Simulation summary

At the PBE+D3(BJ) level, Ta2SiS2 (R-3m) shows a density of states within about 0.2 eV of the Fermi level of 0.345 states/eV per atom.

According to GGA-PBEsol, ZnPdTi2 (P4/mmm) (biaxial ε∥ = -3%, (001) plane) has a density of states within about 0.2 eV of the Fermi level of 1.085 states/eV per atom, a mean Fermi velocity of 2.382 10⁵ m/s, an energy relative to the unstrained cell of 8.695 meV/atom and a mean in-plane stress, positive in tension of -2.727 GPa.